First-principles data

compound & case & functional & remark & lowest removal energy found among the sites, with any ligands supplied by the surface [eV] \\
\hline
rutile-type SnO2(110) slab with 3.1 HBr per nm² adsorbed on its originally bare surface & removal of one surface atom as H2O(g), in-plane supercell area: 1.29 nm2 & rev-vdW-DF2//r²SCAN+rVV10 & not checked against measurements; an upper bound; sensitive to the slab's thickness & 2.01 \\
Ta(110) surface carrying 9.8 adsorbed chlorine atoms per nm², with no termination before adsorption & removal of one surface atom as Ta(g), in-plane supercell area: 0.92 nm2 & r²SCAN+rVV10 & not checked against measurements; an upper bound & 9.05 \\
fluorinated anatase TiO2(101), with 5.2 terminal F and 5.2 bridging F per nm², after adsorbing 0.9 HF per nm² & removal of one surface atom as TiF4(g), in-plane supercell area: 1.16 nm2 & RPBE//r²SCAN+rVV10 & not checked against measurements; an upper bound & 0.16 \\
restructured fluorinated hexagonal La2O3(0001) bearing F, with 1.7 O per nm² each replaced by 2 F & removal of one surface atom as LaF3(g), in-plane supercell area: 1.20 nm2 & rev-vdW-DF2//r²SCAN+rVV10 & not checked against measurements; an upper bound & 4.76 \\